{"formula": "arsenic anhydride", "sg": "#19", "xc": "DFT-r2SCAN", "shear modulus G [GPa]": 45, "elastic modulus (E) [GPa]": 118}
{"formula": "rock-salt ScS", "sg": "Fm-3m", "xc": "DFT-r2SCAN", "shear modulus G [GPa]": 60, "elastic modulus (E) [GPa]": 152}
{"formula": "Zr4SiCN4", "sg": "#160", "case": "Cu at infinite dilution", "xc": "DFT-r2SCAN", "solution energy of Cu [eV]": 1.56, "Cu dissolution enthalpy under solute-saturated conditions [eV]": 1.75, "Cu solute misfit volume ΔV [Å^3]": 2.5, "ΔH_sol(saturation) − ΔH_sol(elemental reference) [eV]": 0.19}
{"formula": "CuBS2", "sg": "#122", "xc": "B3LYP", "formation energy per atom [eV/atom]": -0.4}
{"formula": "BiSc3O6", "sg": "#206", "xc": "DFT-r2SCAN", "cell volume per atom [A^3/atom]": 13}
{"formula": "Ag2HfO3", "sg": "#182", "xc": "DFT-r2SCAN", "theoretical density [g cm⁻³]": 8.18, "energy above the lowest-energy combination of other phases [meV/atom]": 42, "E_coh [eV/atom]": 5.37}
{"formula": "CsThAgPo3", "sg": "P21/m", "xc": "r²SCAN+rVV10", "theoretical density [g cm⁻³]": 7.48, "energy above the lowest-energy combination of other phases [meV/atom]": 31, "E_coh [eV/atom]": 3.85}
{"formula": "NaAlSe2", "sg": "Pna21", "xc": "DFT-r2SCAN", "theoretical density [g cm⁻³]": 3.25, "energy above the lowest-energy combination of other phases [meV/atom]": 9, "E_coh [eV/atom]": 3.65}
{"formula": "Li2SnTeO6", "sg": "#34", "case": "(010)-oriented surface, atoms: as cut", "xc": "band alignment in G0W0 (on r²SCAN's bands)", "ionization energy (G0W0) [eV]": 10.27, "electron affinity χ at the G_0W_0 level [eV]": 5.15}
{"formula": "Na2Nb4O5Cl2", "sg": "#139", "xc": "DFT-r2SCAN", "theoretical density [g cm⁻³]": 4.78, "energy above the lowest-energy combination of other phases [meV/atom]": 29, "E_coh [eV/atom]": 5.73, "total DOS at the Fermi energy [per eV per atom]": 0.15}
{"formula": "AcCu8In7O16", "sg": "C2/m", "case": "(100) surface", "xc": "DFT-r2SCAN", "γ_surf [J/m²]": 0.7}
{"formula": "FeTiN2", "sg": "Pmma", "xc": "DFT-r2SCAN", "formation energy per atom [eV/atom]": -1.0}
{"formula": "Mo6NiZn3N2", "sg": "R32", "xc": "DFT-r2SCAN", "shear modulus G [GPa]": 122, "elastic modulus (E) [GPa]": 316}
{"formula": "Co12[BO(OH)2](OH)23", "sg": "#1", "xc": "r²SCAN+U+rVV10", "calculated Eg [eV]": 1.9}
{"formula": "Sc6N5", "sg": "C2/m", "xc": "DFT-r2SCAN", "theoretical density [g cm⁻³]": 4.09, "energy above the lowest-energy combination of other phases [meV/atom]": -18, "E_coh [eV/atom]": 6.38, "total DOS at the Fermi energy [per eV per atom]": 0.20}
{"formula": "Sc4SiN3", "sg": "P63/mmc", "xc": "r²SCAN+rVV10", "net spin moment [Bohr magnetons per atom]": 0.0}